Q: What does r2SCAN ΔSCF on r2SCAN+rVV10 geometries give for a surface Ir atom (bonded to 9 Ir, and to Br of the adsorbate; 1.2 Å below the adsorbate-free surface's top heavy atom; one of 2 alike) beside intact adsorbed TiBr4 on (2×2)-O_fcc/Ir(111) at θ_O = 0.25 (adsorbate coverage of 0.98 per nm²) (remark: its lab check passed, but had no case like this; at best metastable, as a reacted form is lower; a bond of the surface opens)?
A: The binding energy of the Ir 4f7/2 photoemission line (zero at the Fermi level, calibrated using one measured line) is 60.43 eV, the XPS chemical shift of Ir 4f7/2 from the substrate component is -0.38 eV, the Ir 4f7/2 BE shift from the substrate line (initial-state part only) is -0.42 eV and the final-state term of ΔEB(Ir 4f7/2) relative to the substrate peak is 0.04 eV.